DFT results

Compound, Space group, Case, Theory, Remark, Result
CH2N4 dissolved in water, -, "singlet, protonated at ring N; ligand, in any protonation state: tetrazolate", B3LYP-D4/C-PCM with 12 explicit outer waters, -, mean H-bond count with outer waters (solute as donor) 1; mean number of HOH···solute hydrogen bonds from the outer waters 3
"InGaZnO4 (amorphous, quench rate = 270 K/ps)", -, "O atom (bonded to 2 Ga and 2 Zn; 3.56 Å from the defect) at interstitial H (charge +1; as a hydroxyl; nearest metals Ga at 2.4 Å, Zn at 2.5 Å, Zn at 2.6 Å, In at 2.9 Å and Zn at 2.9 Å)", LAK on r²SCAN geometries, such values missed their lab check; a learned potential made the glass; includes a lasting rearrangement of the glass, C_Q(¹⁷O) -4.21 MHz
"amorphous SiO2 of ordinary density, built by bond switching", -, "one N2 molecule, at one cell's lowest site, centred 3.24 Å from the nearest atom of the undisturbed glass, closest contact N to O 3.15 Å, at rest", r²SCAN+rVV10, the glass is a bond-switching model, Bader charge q_mol of the molecule -0.01 e; intramolecular bond distance 1.112 Å; largest atomic displacement u_max (glass atoms only) 0.02 Å; glass-network distortion energy ΔE_dist 0.00 eV
Gd impurity replacing Hf at the 180° DW on (010) in the polar o-phase (Pca2_1) of HfO2, -, "DW type: locally Pbca with tetragonal pattern inverted and no polar-layer offset, charge: -1, defect position in nonpolar parent cell: (0, 0, 0), DW area per defect: 53 Å²", PBEsol on r²SCAN+rVV10 geometries, "not checked against measurements; uncorrected for its images' field, which can attract the wall", "defect binding energy at the domain wall, where positive values favor binding 0.048 eV; absolute difference in defect energy between the two domains 0.000 eV"
gaseous FSO3H, -, name: fluorosulfonic acid, r²SCAN-D4//ωB97X-D3(BJ), this method's mean absolute error is over its lab check's limit, vertical ionization energy 12.45 eV
solid Zn(hfac)2, -, "type: molecular crystal, space group: C2/c, Z (primitive): 4, model: ordered (actual crystal disordered)", rev-vdW-DF2, this method missed its lab check on differences between like compounds, Δ_subE_ZPE -3.0 kJ/mol
surface reaction O2(ads) → 2 O(ads) on Ru(0001) with 1.9 preadsorbed EtCp ligands per nm², -, supercell area of 1.59 nm², harmonic transition-state theory on rev-vdW-DF2, "this method missed its lab check on clean surfaces' barriers; no saddle, as the path falls straight to the products", log10 of the reverse reaction rate per site in s⁻¹ at unit coverages and 300 °C -15.7
orthorhombic Y3Pt2Ga9, Immm, "crystal structure from r²SCAN, cell edges a, b, c in order of increasing length", GGA-PBEsol, -, areal ballistic conductance for transport normal to the (001) plane 0.253 ×10¹⁵ S/m²; areal ballistic conductance for transport normal to the (100) plane 0.433 ×10¹⁵ S/m²; areal ballistic conductance for transport normal to the (010) plane 0.386 ×10¹⁵ S/m²; areal ballistic conductance for transport normal to the (110) plane 0.428 ×10¹⁵ S/m²; areal ballistic conductance for transport normal to the (101) plane 0.416 ×10¹⁵ S/m²; areal ballistic conductance for transport normal to the (011) plane 0.358 ×10¹⁵ S/m²
dissociative electron attachment to gas-phase CHFClBr yielding F⁻ and CHClBr, -, -, r²SCAN-D4//ωB97X-D3(BJ), not checked against measurements, reaction threshold energy from thermochemistry at 0 K 1.19 eV
isolated Ru adatom on W(110) with 25% Au in the top layer, -, -, transition-state theory on PBEsol with r²SCAN+rVV10's prefactor, "not checked against measurements; the adatom is metastable, as it's lower once it enters or rearranges the surface; the added element's arrangement is assumed", hopping rate per path in the easiest direction at 25 °C 1.1e-17 s⁻¹; hopping rate per path in the easiest direction at 100 °C 9.2e-12 s⁻¹; hopping rate per path in the easiest direction at 250 °C 5.1e-05 s⁻¹; hopping rate per path in the easiest direction at 400 °C 0.28 s⁻¹
reaction 19 Mo(s) + MoH2Cp2(g) → 10 Mo2C(s) + 6 H2(g), -, -, optB88-vdW//rev-vdW-DF2, "this method missed its lab check, putting depositions too far uphill", "reaction energy (electronic) -6.64 eV; Gibbs reaction energy at 200 °C, all gases at 1 bar each -10.70 eV; Gibbs reaction energy at 300 °C, all gases at 1 bar each -11.27 eV; Gibbs reaction energy at 400 °C, all gases at 1 bar each -11.86 eV"
"hydroxylated α-Al2O3(0001), with 15.3 bridging OH per nm²", -, "band of the O-H stretch of hydrogen-bonded OH bonded to two Al (the 2nd highest in wavenumber of 4 such; 3 modes per cell) at the reacting site before the step O-H* + O-MoF5* → (O)2MoF4* + HF (earlier: MoF6 binds at O-H and loses F as HF), 1.4 nm² cell", r²SCAN+rVV10, such values missed their lab check in r2SCAN+rVV10, lowest harmonic frequency in the band 3759 cm^-1; harmonic wavenumber of the highest mode in the band 3782 cm^-1; harmonic vibrational frequency for an electric field normal to the surface 3772 cm^-1; harmonic frequency for in-plane polarization 3767 cm^-1
gas-phase reaction BMe2Et → BHMe2 + C2H4, -, -, ωB97M(2)//PBE0-D3(BJ), not checked against measurements, enthalpy of reaction at 298 K 138.7 kJ/mol
"N2O/m-HfO2(-111), hydroxylated (terminal OH: 2.3 nm⁻², bridging OH: 2.3 nm⁻², H2O: 2.3 nm⁻²)", -, "non-dissociative adsorption, θ = 0.76 nm⁻²", rev-vdW-DF2//r²SCAN+rVV10, not checked against measurements, E_ad (negative values indicate attraction to the surface) -0.38 eV
Ru on W's site in amorphous Ru46W28N26, -, mean over sites, r²SCAN, not checked against measurements; a learned potential made the glass; only 2 sites gave a value; sites were chosen for an easy hop of the host's atom, impurity–vacancy binding energy with a neighboring V_W (positive values mean attraction) 0.01 eV
gas-phase dissociative electron attachment e⁻ + Ti(NH2)(NMe2)2 → Ti(NH2)(NMe2)⁻ + NMe2, -, -, ωB97M-V//ωB97X-D3(BJ), not checked against measurements, reaction threshold energy from thermochemistry at 0 K 3.14 eV
gas-phase reaction Al2Cl6 → 2 AlCl3, -, -, a collision-limit estimate on CCSD(T)//PBE0-D3(BJ), not checked against measurements, upper-limit estimate of log10(k_∞ / s⁻¹) at T = 200 °C 4.5; upper-limit estimate of log10(k_∞ / s⁻¹) at T = 300 °C 6.9; upper-limit estimate of log10(k_∞ / s⁻¹) at T = 400 °C 8.6
MoOCl* dissociation to MoCl* + O* on O/Mo(110) with an initial coverage of 10.7 O atoms/nm², -, supercell area of 1.12 nm², rev-vdW-DF2, "this method missed its lab check on clean surfaces' barriers; the layer has a lower arrangement that the search missed; the barrier may be too high, as the path starts above the reactants' lowest state; the saddle has no imaginary mode on a rigid slab; the layer rearranges into a higher form than its reference, and a lower one may exist", ΔE_TS relative to the clean surface (gas-phase reference for both) 2.17 eV
4-atom Cu cluster on TiN(111) terminated by a complete F layer at the positions of the next N layer, -, "lowest-energy isomer identified, without surface reaction", r²SCAN+rVV10, this method missed its lab check; an idealized termination, "per-atom dissociation energy of the supported cluster into isolated adatoms 1.67 eV; binding energy of one atom to the rest of the adsorbed cluster, relative to an isolated adatom (positive if bound) 2.29 eV; formation energy per metal atom (reference: bulk metal) 2.25 eV; E_bind per atom, free-atom reference (positive = stable) 1.88 eV; E_2 + E_2 − E_N (adsorbed clusters, N the total number of atoms) 1.95 eV"
"H-capped silicon (100)-(2×1) surface, one H on each atom of the dimers", -, "reaction Si-H* + BuPO3H2 → Si-O2P(OH)Bu* + H2 (BuPO3H2 = butylphosphonic acid), A = 1.18 nm², P = 10 Pa", transition-state theory on rev-vdW-DF2//r²SCAN+rVV10, this method missed its lab check on sticking probabilities, "log10 of the net rate per site in s⁻¹ at 150 °C, for this reaction in the absence of competing ones -4.1; log10 of the net rate per site in s⁻¹ at 250 °C, for this reaction in the absence of competing ones -3.8; log10 of the net rate per site in s⁻¹ at 350 °C, for this reaction in the absence of competing ones -3.7; log10 of the net rate per site in s⁻¹ at 450 °C, for this reaction in the absence of competing ones -3.5"
"surface reaction SiH2F2_ads → SiHF2_ads + H_ads on NiSi(111), Ni/Si termination", -, -, harmonic transition-state theory on rev-vdW-DF2, this method missed its lab check on barriers, log10 of the forward rate constant in s⁻¹ at 200 °C 9.5; log10 of the forward rate constant in s⁻¹ at 300 °C 9.8; log10 of the forward rate constant in s⁻¹ at 400 °C 10.0; log10 of the reverse reaction rate per site in s⁻¹ at unit coverages and 300 °C 0.7; log10 of the reaction probability per incident gas molecule at 300 °C -3.2
reaction Ti(N(CH3)2)Cl2* → TiCl2* + N(CH3)2* on Si/Ti-terminated C54-TiSi2(131) (axes a < b < c), -, -, RPBE//rev-vdW-DF2, this method puts whole depositions too far uphill, reaction energy at infinite separation of the adsorbed species 0.06 eV
amorphous Ga2O3, -, "Ga atom (neighbours O at 1.86, 1.90 and 1.92 Å; H at 1.58 Å; nearest metal Ga at 3.02 Å; 1.58 Å from the defect) at an O vacancy holding one H (charge 0; as H on metal; the missing O was bonded to 3 Ga; nearest metals Ga at 1.9 Å, Ga at 2.0 Å, Ga at 2.4 Å, Ga at 3.4 Å and Ga at 3.6 Å)", LAK on r²SCAN geometries, not checked against measurements; a learned potential made the glass; it may ionize in a larger cell; the isotropic part lacks core polarization; this form is never the stable one in HSE06, Fermi contact term of the ⁶⁹Ga nucleus 1269 MHz; smallest-magnitude principal value of the ⁶⁹Ga hyperfine tensor 1247 MHz; gallium-69 principal hyperfine parameter A of intermediate magnitude 1248 MHz; ⁶⁹Ga hyperfine principal value (largest in magnitude) 1312 MHz
gaseous BH2, -, name: boron dihydride, r²SCAN-D4//ωB97X-D3(BJ), not checked against measurements, vertical ionization energy 9.33 eV; E(neutral) − E(anion) with both at the neutral equilibrium geometry 0.46 eV
C-type Sc2O3, -, "oxygen vacancy paired with the oxygen vacancy (V_O–V_O), lowest-energy configuration for each charge state", r²SCAN, not checked against measurements, "(1+/0) level relative to the valence band maximum 3.65 eV; pressure coefficient of the energy separation from the VBM up to the (+1/0) level -4 meV/GPa; d(E_C − E_T)/dp, +1/0 level 12 meV/GPa"
clean Cu(111), -, "C atom (bonded to 3 H and N) of intact adsorbed MeNHNH2, θ = 1.14 nm⁻²", r²SCAN ΔSCF on r²SCAN+rVV10 geometries, "its lab check passed, but had no case like this; the hole is probably overscreened in this small cell", carbon 1s electron binding energy below the Fermi level after calibration against a single experimental peak 286.58 eV
gas-phase ligand exchange MoCp2Cl2 + AlH3 → MoHCp2Cl + AlH2Cl, -, -, transition-state theory with Eckart tunneling on PW6B95-D3(BJ)//ωB97X-D3(BJ), "not checked against measurements; overstated, as the saddle lies below the reactants", log₁₀[k_∞(100 °C)/(cm³ molec⁻¹ s⁻¹)] -14.0; log₁₀[k_∞(200 °C)/(cm³ molec⁻¹ s⁻¹)] -14.1; log₁₀[k_∞(300 °C)/(cm³ molec⁻¹ s⁻¹)] -14.1; log₁₀[k_∞(400 °C)/(cm³ molec⁻¹ s⁻¹)] -14.1
free pair of neutral sulfur and tungsten atoms, -, for the lowest-energy unrestricted determinant found, scalar-relativistic r²SCAN, -, ⟨S²⟩ value at R = 1.2 Å 2.01; ⟨S²⟩ value at R = 1.3 Å 1.00; ⟨S²⟩ value at R = 1.4 Å 1.01; ⟨S²⟩ value at R = 1.5 Å 1.01; ⟨S²⟩ value at R = 1.6 Å 1.01; ⟨S²⟩ value at R = 1.8 Å 1.01
reactant complex of the gas-phase reaction Ru(tmm)(CO)2 + Si(OOH)(OSiH3)3 → RuH(OOSi(OSiH3)3)(tmm)(CO)2, -, singlet; second reactant: a molecular model of a hydroperoxide; surface modeled: silica; tmm: trimethylenemethane, ωB97X-D3(BJ), -, H–O distance (bond broken in the reaction) 0.97 Å; H-O Mayer bond order (bond broken by the reaction) 0.96; ruthenium–hydrogen distance for the bond that the reaction forms 4.38 Å; bond order (Mayer) of the Ru–H bond formed on going from reactants to products 0.00; ruthenium–oxygen distance for the bond that the reaction forms 4.78 Å; bond order (Mayer) of the Ru–O bond formed on going from reactants to products 0.00
N_O in amorphous In-Ga-Zn-O (In:Ga:Zn = 2:1:1), -, "site mean, E_F set to the CBM, μ values = ½E(N2) and ½E(O2)", r²SCAN, "a learned potential made the glass; not checked against measurements, and a related check on crystals missed; a single hole may be bound too weakly", "defect formation energy, q = 0 4.67 eV"
"free-standing h-BN monolayer with one B vacancy and one Ag adatom, at 6% biaxial tensile strain", -, -, HSE06+rVV10 on r²SCAN+rVV10 geometries, the same calculation in r2SCAN+rVV10 missed its lab check, "E_ads at the most favorable site, referenced to the isolated atom, positive for binding 3.94 eV; saddle-point energy for permeation relative to the free atom -3.32 eV; most favorable site energy, adatom on the perfect sheet as reference -3.73 eV; energy change from an adatom on the pristine sheet to the transition state for crossing the sheet -3.12 eV"
a-Si2N2O, -, "reaction Si-O + NH3 → Si-NH2 + H-O of one molecule with one Si-O bond, minimum over the sampled bonds of this type", PBE0-D3(BJ) on r²SCAN+rVV10 geometries, "barely checked against measurements; a learned potential made the glass; probably about 0.2 eV too low, to judge by coupled cluster on molecules; the attacked bond doesn't fully break", ΔE‡ (relative to the separated gas molecule and glass) 0.24 eV